At the r²SCAN level, Zn2MnAl3S8 (space group R-3m) shows a log moment slope with log volume of 0.39 and a hydrostatic bulk modulus of 91.8 GPa. At the r²SCAN level, Nb4MoS8 (space group P6_3/mmc, No. 194) shows a log moment slope with log volume of 1.62 and a hydrostatic bulk modulus of 91.6 GPa. According to r²SCAN, Ti5TaC4 (space group C2/m, No. 12) has a log moment slope with log volume of 0.08 and a hydrostatic bulk modulus of 196 GPa. According to r2SCAN+rVV10, NiTeSe4 (space group C2/m, No. 12) has a log moment slope with log volume of -4.23 and a hydrostatic bulk modulus of 37.0 GPa. According to r²SCAN, Mg2CrRh5B2 (space group P4/mbm, No. 127) has a log moment slope with log volume of 1.38 and a hydrostatic bulk modulus of 183 GPa. According to r²SCAN, AgAlCr4S8 (space group F-43m, No. 216) has a log moment slope with log volume of 0.40 and a hydrostatic bulk modulus of 92.4 GPa. At the r²SCAN level, TiCoIn (space group P-62m) shows a log moment slope with log volume of 2.58 and a hydrostatic bulk modulus of 129 GPa. According to r2SCAN+rVV10, AgMnIn2Se4 (space group Fmm2, No. 42) has a log moment slope with log volume of 0.01 and a hydrostatic bulk modulus of 34.4 GPa. According to r²SCAN, Mo2MnGaN (space group P4/mmm, No. 123) has a log moment slope with log volume of 2.04 and a hydrostatic bulk modulus of 206 GPa. According to r²SCAN, La2TiZnAs2O2 (space group P-4m2, No. 115) has a log moment slope with log volume of 10.3 and a hydrostatic bulk modulus of 72.0 GPa. According to r²SCAN, Ti3Nb3Sn2 (space group R32, No. 155) has a log moment slope with log volume of 3.56 and a hydrostatic bulk modulus of 142 GPa. According to r²SCAN, Y4Co3Ni (space group Pmm2, No. 25) has a log moment slope with log volume of 1.38 and a hydrostatic bulk modulus of 68.3 GPa.